Q: What does DFT-r2SCAN give for Al2ZrO5 (space group Cmcm)?
A: The density is 4.193 g/cm³, the average nearest-neighbor distance is 1.883 Å, the lattice parameter along the a axis is 3.632 Å, the b is 9.535 Å, the unit-cell parameter c is 10.30 Å and the mean Zr–neighbor distance (6 nearest neighbors) is 2.098 Å.

Q: What does DFT-PBE give for CaLa (space group P4/mmm)?
A: The density is 3.777 g/cm³, the average nearest-neighbor distance is 3.708 Å, the mean Ca–neighbor distance (12 nearest neighbors) is 3.823 Å and the mean La–neighbor distance (12 nearest neighbors) is 3.823 Å.

Task: estimate the DFT-PBEsol result for SiGe3N4O2 (space group P1).
Answer: density 4.156 g/cm³, average nearest-neighbor distance 1.735 Å, lattice parameter along the a axis 5.058 Å, b 5.430 Å, unit-cell parameter c 5.434 Å and mean Si–neighbor distance (4 nearest neighbors) 1.708 Å

Q: What does DFT-PBE give for Sc3GaO6 (space group R3)?
A: The density is 4.343 g/cm³, the average nearest-neighbor distance is 2.029 Å, the lattice parameter along the a axis is 5.297 Å, the unit-cell parameter c is 14.19 Å and the mean Sc–neighbor distance (6 nearest neighbors) is 2.141 Å.

Task: estimate the DFT-PBE result for Rb4PbCl6 (space group R-3c).
Answer: density 3.229 g/cm³, average nearest-neighbor distance 3.088 Å, lattice parameter along the a axis 13.01 Å, unit-cell parameter c 16.03 Å and mean Rb–neighbor distance (6 nearest neighbors) 3.435 Å

Task: estimate the DFT-PBE result for Bi2AlGaO6 (space group R3).
Answer: density 8.428 g/cm³, average nearest-neighbor distance 2.005 Å, lattice parameter along the a axis 5.511 Å, unit-cell parameter c 13.72 Å, mean Ga–neighbor distance (6 nearest neighbors) 2.034 Å and mean Al–neighbor distance (6 nearest neighbors) 1.955 Å

Task: estimate the DFT-PBE result for Al5P3Sb2 (space group C2).
Answer: density 3.243 g/cm³, average nearest-neighbor distance 2.451 Å, lattice parameter along the a axis 12.88 Å, b 5.786 Å, unit-cell parameter c 9.118 Å and lattice angle β of the conventional cell 134.7 deg

Q: What does DFT-PBE give for CdMg2Zn2O5 (space group Cm)?
A: The density is 4.727 g/cm³, the average nearest-neighbor distance is 2.011 Å, the lattice parameter along the a axis is 11.06 Å, the b is 3.325 Å, the unit-cell parameter c is 8.176 Å and the lattice angle β of the conventional cell is 119.7 deg.

Q: What does DFT-r2SCAN give for Cs2AgInCl4F2 (space group I4/mmm)?
A: The density is 4.295 g/cm³, the average nearest-neighbor distance is 2.610 Å, the lattice parameter along the a axis is 7.433 Å, the unit-cell parameter c is 9.354 Å, the mean Cl–neighbor distance (2 nearest neighbors) is 2.628 Å and the mean F–neighbor distance (2 nearest neighbors) is 2.338 Å.

Task: estimate the DFT-PBE result for TaFe3 (space group Fm-3m).
Answer: density 11.30 g/cm³, average nearest-neighbor distance 2.552 Å, lattice parameter along the a axis 5.894 Å, mean Ta–neighbor distance (8 nearest neighbors) 2.552 Å and mean Fe–neighbor distance (8 nearest neighbors) 2.552 Å

Task: estimate the DFT-PBEsol result for Fe4AlGeO8 (space group F-43m).
Answer: density 5.240 g/cm³, average nearest-neighbor distance 1.862 Å, lattice parameter along the a axis 8.299 Å, mean Al–neighbor distance (4 nearest neighbors) 1.780 Å and mean Ge–neighbor distance (4 nearest neighbors) 1.791 Å

Q: What does DFT-PBEsol give for K3NaSe2O6 (space group P-3)?
A: The density is 3.185 g/cm³, the average nearest-neighbor distance is 2.035 Å, the lattice parameter along the a axis is 5.970 Å, the unit-cell parameter c is 6.659 Å and the mean Se–neighbor distance (3 nearest neighbors) is 1.715 Å.

Task: estimate the DFT-r2SCAN result for Zr2Sc4VTe2 (space group Amm2).
Answer: density 5.482 g/cm³, average nearest-neighbor distance 2.867 Å, lattice parameter along the a axis 3.908 Å, b 13.30 Å, unit-cell parameter c 7.790 Å and mean Zr–neighbor distance (2 nearest neighbors) 2.671 Å

Task: estimate the DFT (LDA) result for NaTaSO2 (space group P4/mmm).
Answer: density 6.018 g/cm³, average nearest-neighbor distance 2.204 Å, mean O–neighbor distance (2 nearest neighbors) 1.941 Å and mean S–neighbor distance (2 nearest neighbors) 2.454 Å

Task: estimate the DFT-PBE result for Zn2SO (space group P-4m2).
Answer: density 4.678 g/cm³, average nearest-neighbor distance 2.123 Å, mean O–neighbor distance (4 nearest neighbors) 2.062 Å and mean S–neighbor distance (4 nearest neighbors) 2.306 Å

Task: estimate the DFT-PBEsol result for Co2Ag2Si3Ge (space group Pm).
Answer: density 7.220 g/cm³, average nearest-neighbor distance 2.336 Å, lattice parameter along the a axis 5.402 Å, b 3.361 Å, unit-cell parameter c 6.214 Å and lattice angle β of the conventional cell 90.45 deg

Q: What does DFT-PBEsol give for HfVO4 (space group F222)?
A: The density is 6.657 g/cm³, the average nearest-neighbor distance is 1.947 Å and the mean Hf–neighbor distance (6 nearest neighbors) is 2.051 Å.

Q: What does PBE+D3(BJ) give for As4S2Se2BrCl3 (space group Pm)?
A: The density is 4.212 g/cm³, the average nearest-neighbor distance is 2.490 Å, the lattice parameter along the a axis is 7.878 Å, the b is 3.676 Å, the unit-cell parameter c is 9.641 Å and the lattice angle β of the conventional cell is 91.58 deg.

Q: What does DFT-PBEsol give for Ge3CSi12 (space group I-4m2)?
A: The density is 3.074 g/cm³, the average nearest-neighbor distance is 2.236 Å, the lattice parameter along the a axis is 7.569 Å, the unit-cell parameter c is 10.69 Å, the mean Ge–neighbor distance (4 nearest neighbors) is 2.372 Å and the mean C–neighbor distance (4 nearest neighbors) is 2.063 Å.

Task: estimate the PBE+D3(BJ) result for Sn3S4TeSe (space group P3m1).
Answer: density 5.265 g/cm³, average nearest-neighbor distance 2.650 Å, lattice parameter along the a axis 3.747 Å, unit-cell parameter c 17.92 Å, mean Se–neighbor distance (3 nearest neighbors) 2.699 Å and mean Te–neighbor distance (3 nearest neighbors) 2.906 Å

Task: estimate the DFT-PBE result for InGaAl2N4 (space group Pm).
Answer: density 5.032 g/cm³, average nearest-neighbor distance 1.936 Å, lattice parameter along the a axis 5.266 Å, b 3.246 Å, unit-cell parameter c 5.687 Å and lattice angle β of the conventional cell 90.18 deg

Task: estimate the PBE+D3(BJ) result for Sn2Mo2Se7S (space group Pm).
Answer: density 6.278 g/cm³, average nearest-neighbor distance 2.598 Å, lattice parameter along the a axis 6.243 Å, b 3.565 Å, unit-cell parameter c 12.21 Å and lattice angle β of the conventional cell 99.34 deg

Task: estimate the DFT-r2SCAN result for RbSn4P3O12 (space group F-43c).
Answer: density 3.914 g/cm³, average nearest-neighbor distance 1.726 Å, lattice parameter along the a axis 14.21 Å and mean Rb–neighbor distance (12 nearest neighbors) 2.956 Å

Q: What does DFT-PBE give for SnSeS (space group Imma)?
A: The density is 4.839 g/cm³, the average nearest-neighbor distance is 2.656 Å, the lattice parameter along the a axis is 7.535 Å, the b is 7.788 Å, the unit-cell parameter c is 10.75 Å and the mean S–neighbor distance (3 nearest neighbors) is 2.618 Å.